Calculations on the (100) surface of TiPd7 (space group I4/mmm) (3.9 Å film) with r2SCAN yield a work function of 4.82 eV.
With r2SCAN, we obtain for Al substituting for Ru in L12 NbRu3 (space group Pm-3m) (1 in 24) (remark: doubtful) a substitution energy of -1.07 eV.
Calculations on SbSeBr (space group P3m1) with HSE06+D3 yield a lattice constant a of 4.016 Å, a lattice constant c of 6.498 Å, a density of 5.134 g/cm³, a mean distance to the nearest neighbour of 2.839 Å and a mean distance from Se to its 3 nearest neighbours of 2.765 Å. In the lab, SbSeBr (Pnma) shows a density of 5.57 g/cm³ (298 K, X-ray).
Calculations on Lu2TlF7 (space group Cmmm) with PET-MAD-S 1.6 (machine-learned potential) yield a bulk modulus of 67 GPa.
Calculations on La3Pd2Si2N3 (space group I4/mmm) with r2SCAN yield a theoretical band gap of 0.00 eV.
With optPBE-vdW, we obtain for cadmium on the zirconium site (CdZr) (12-fold site) in Zr5Te4 (space group I4/m) (1 of 15 replaced) (remark: doubtful: it includes the strain energy of another functional's geometry) a substitution energy of 0.96 eV.
With HSE06, we obtain for InGaO3 (space group P61) a theoretical band gap of 3.61 eV. As measured, InGaO3 (β-Ga2O3 type, C2/m) has a band gap of 3.3 eV (approximate).
Calculations on CoNiCu5 (space group I4mm) with r2SCAN yield a density of states within about 0.4 eV of the Fermi level of 0.528 states/eV per atom, a spin polarisation near the Fermi level of -44.39 % and a largest spin moment on one atom of 1.969 μB.
With PBEsol, we obtain for the ZrInAl2(100) surface (space group I-4m2) (film 8.0 angstroms in thickness) (remark: doubtful) a density of states within about 0.2 eV of the Fermi level of 0.572 states/eV per atom.
With vdW-DF-cx, we obtain for the neutral yttrium vacancy (VY) in LaYAl2O6 (space group Imm2) (40-atom host supercell, chemical potentials taken from the elemental phases) (remark: doubtful: it includes the strain energy of another functional's geometry) a defect formation energy of 12.89 eV.
Calculations on the AlSiP3(100) surface (space group Pnma) (film 5.9 angstroms in thickness) with HSEsol (remark: doubtful: the cells may differ in a second way, such as a distortion that only some of them made, so their differences needn't come from the stated change) yield an electron affinity of 3.91 eV.
Calculations on a neutral Te-on-As antisite (site 1 of 2) in Sc6Sb2As3Te (space group C2/m) (36-atom cell) with HSE06 yield a density of states within about 0.4 eV of the Fermi level of 0.249 states/eV per atom.
Calculations on the Pd5Ni(110) surface (space group P4/mmm) (film 5.8 angstroms in thickness) with HSE06 yield a theoretical band gap of 0.00 eV.
With LDA, we obtain for the (100) surface of Cu2CdGeS4 (space group I-42m) (13.6 Å film) (remark: doubtful: it includes the strain energy of another functional's geometry) a surface energy of 1.09 J/m².
Calculations on the (110) surface of CdSn3Te4 (space group P4/mmm) (12.4 Å film) with MACE-MPA-0 (machine-learned potential) yield a surface energy of 0.13 J/m².
Calculations on cadmium on the lithium site (CdLi) (site 1 of 2) in Li2MgMnF6 (space group R3) (1 of 8 replaced) with r2SCAN yield a net spin moment of the cell of 21 μB and a largest spin moment on one atom of 4.407 μB.
With r2SCAN, we obtain for neutral rhodium on the niobium site (RhNb) in Nb8RhCo2Sb4 (space group I-42m) (30-atom host supercell, chemical potentials taken from the elemental phases) a defect formation energy of 0.18 eV.
With r2SCAN, we obtain for neutral gold on the niobium site (AuNb) in NbCo4Au (space group F-43m) (24-atom host supercell, chemical potentials taken from the elemental phases) a defect formation energy of 1.06 eV.
Calculations on boron on the nitrogen site (BN) in Ti2InN MAX phase (1 of 8 replaced) with LDA (remark: doubtful: it includes the strain energy of another functional's geometry) yield a substitution energy of 3.14 eV.
With r2SCAN, we obtain for aluminum on the germanium site (AlGe) in Ti2GeO6 (space group C2/c) (1 of 4 replaced) (remark: doubtful: it includes the strain energy of another functional's geometry) a substitution energy of -1.07 eV.
With r2SCAN, we obtain for the ordered W0.25Mo0.75Ru(11-20) surface (space group P-6m2) (film 4.1 angstroms in thickness) a surface energy of 2.80 J/m².
With PBEsol, we obtain for Cu3AuIn5Sn3 (space group Cm) an energy of formation of -0.08 eV per atom.
With HSE06, we obtain for ordered Sn0.8Ge0.2Te (space group I4) a theoretical band gap of 0.70 eV.
With PBEsol, we obtain for BaYTeSeH (space group Pmmm) a volume of 28.0 Å³ per atom.
Calculations on bismuth on the antimony site (BiSb) in HfPdSb (space group Pnma) (1 of 8 replaced) with PBEsol yield a density of states within about 0.4 eV of the Fermi level of 0.414 states/eV per atom.
With PBEsol, we obtain for the KMnF3(001) surface (space group P21/m) (film 8.8 angstroms in thickness) (remark: not the ground state) a theoretical band gap of 1.35 eV.
With SCAN, we obtain for iodine on the selenium site (ISe) in ZrGaSe (space group P4/nmm) (1 of 8 replaced) (remark: doubtful: it includes the strain energy of another functional's geometry) a substitution energy of 1.48 eV.
Calculations on indium on the zinc site (InZn) in ordered CaMg1.5Zn0.5 (space group R-3m) (1 of 4 replaced) with LDA yield a density of states within about 0.4 eV of the Fermi level of 0.644 states/eV per atom.
With vdW-DF3-opt1, we obtain for the VWSi4(101) surface (space group P4/mmm) (film 8.8 angstroms in thickness) a density of states within about 0.2 eV of the Fermi level of 0.616 states/eV per atom.
With PBEsol, we obtain for arsenic on the copper site (AsCu) in Ba2CuO3 (space group Immm) (1 of 5 replaced) a lattice constant a of 3.792 Å, a lattice constant b of 4.148 Å, a lattice constant c of 13.06 Å, a mean distance from the doped site to its 4 nearest neighbours of 2.010 Å and a change in volume per atom of 3.414 %.
With PBEsol, we obtain for the neutral cobalt vacancy (VCo) (site 2 of 3) in FeCo5Ni12 (space group Cmmm) (36-atom supercell) a mean outward shift of the defect site's first shell of neighbours of -0.022 Å and a largest shift of a host atom of 0.049 Å.
Calculations on CuNi2In (space group Cmcm) with AM05 yield a density of states within about 0.4 eV of the Fermi level of 0.582 states/eV per atom.